PW91 run on ZnSnBr6, nanosheet, +4% biaxial strain in its plane finished: electron affinity = 5.41 eV
DFT (PBE) run on trigonal GeSi2 [P3m1] finished: calculated smallest valence-to-conduction band gap at the same k-point = 0.421 eV